Simulation summary

hybrid DFT (HSE06) predicts that PbY2I2 (P-3m1) has a calculated smallest direct band-gap energy Eg,dir of 0.92 eV and a calculated band gap including spin-orbit coupling of 0.00 eV. hybrid DFT (HSE06) gives Cs3TlMn2Cl9 (P-3m1) a calculated smallest direct band-gap energy Eg,dir of 0.63 eV. hybrid DFT (HSE06) gives Sn2GeTe3 (P-3m1) a calculated smallest direct band-gap energy Eg,dir of 0.28 eV and a calculated band gap including spin-orbit coupling of 0.00 eV. DFT (r2SCAN) predicts that PrPm3Sm2N6 (C2/m) (remark: 4f levels left out) has a calculated smallest direct band-gap energy Eg,dir of 0.28 eV. hybrid DFT (HSE06) gives RbKAgF6 (Cm) a calculated smallest direct band-gap energy Eg,dir of 2.14 eV. r²SCAN+rVV10 predicts that C12H11BrN2O2S (P-1) has a calculated smallest direct band-gap energy Eg,dir of 2.18 eV. r²SCAN+U+rVV10 gives CsErMnCl6 (P312) (remark: 4f levels left out) a calculated smallest direct band-gap energy Eg,dir of 4.78 eV. hybrid DFT (HSE06) predicts that Sc2O2Se (I4/mmm) has a calculated smallest direct band-gap energy Eg,dir of 3.08 eV and a calculated band gap including spin-orbit coupling of 1.91 eV. hybrid DFT (HSE06) predicts that In2VF4 (Pbam) has a calculated smallest direct band-gap energy Eg,dir of 0.27 eV. hybrid DFT (HSE06) predicts that Zr3Pt3Sb4 (I-43d) has a calculated smallest direct band-gap energy Eg,dir of 1.37 eV, a calculated band gap including spin-orbit coupling of 1.04 eV and a calculated minimum direct band gap with spin-orbit coupling of 1.25 eV. hybrid DFT (HSE06) predicts that K3Np2TiS6 (C2/m) has a calculated smallest direct band-gap energy Eg,dir of 1.38 eV. r²SCAN+U+rVV10 gives C4H17MnN3O10S (P-1) a calculated smallest direct band-gap energy Eg,dir of 2.27 eV. hybrid DFT (HSE06) predicts that Pb2ScPaO6 (C2/m) has a calculated smallest direct band-gap energy Eg,dir of 3.01 eV, a calculated band gap including spin-orbit coupling of 2.62 eV and a calculated minimum direct band gap with spin-orbit coupling of 2.71 eV. hybrid DFT (HSE06) predicts that Gd2TeSe2 (Immm) has a calculated smallest direct band-gap energy Eg,dir of 2.11 eV and a calculated band gap including spin-orbit coupling of 2.00 eV. DFT (r2SCAN) predicts that Hf2ZrPd4Sb4 (I-42m) has a calculated smallest direct band-gap energy Eg,dir of 1.06 eV and a calculated band gap including spin-orbit coupling of 0.81 eV. DFT (r2SCAN) predicts that LiIn(CO3)2 (R-3) has a calculated smallest direct band-gap energy Eg,dir of 5.05 eV.